Calculated properties

| Compound | Space group | System | Functional | Remark | Result |
|---|---|---|---|---|---|
| orthorhombic La2GaTe(010) surface | Cmcm | - | r2SCAN+rVV10 | - | surface energy 0.47 J/m² |
| SnGe3O8 | P3221 | ion: Cu, by: interstitial, directions: 1 | a learned potential (on structures that it relaxed and DFT didn't) | - | migration barrier for interstitial Cu along the easiest path, by a learned potential 0.21 eV |
| Co2GaGe | Fm-3m | - | r2SCAN | - | volume 11.8 Å³ per atom |
| orthorhombic LiSi2N3 | Cmc21 | - | r2SCAN | - | magnetic moment 0.00 μB per atom |
| A15 Mo3Si(110) surface | Pm-3n | - | r2SCAN | - | work function 4.57 eV |
| orthorhombic La3HgO2(013) surface | Immm | - | r2SCAN | - | work function 2.60 eV |
| BiSc3S6 | P21/m | - | r2SCAN | - | electronic permittivity by r2SCAN 9.28 |
| triclinic NpSe2Br2 | P-1 | - | r2SCAN+rVV10 | - | magnetic moment 0.00 μB per atom |
| orthorhombic CaMnSnO4 | Imma | - | r2SCAN+U | - | calculated least direct gap 1.07 eV; calculated band gap with spin-orbit coupling 1.07 eV |
| cubic Y4MgPd | F-43m | - | r2SCAN | the magnetic order is undecided | largest atomic moment 0.06 μB; magnetisation 0.04 T; size of the spin polarisation at Fermi level 20 % |
| half-Heusler TaRuSb(110) surface | - | slab: large | the study of adsorption in HSE06+D4 (starting from r2SCAN+rVV10's structures) | - | adsorption energy of NH3 by HSE06+D4 -1.51 eV |
| Ba5Bi3O | I4/mcm | - | r2SCAN | - | bulk modulus 27 GPa |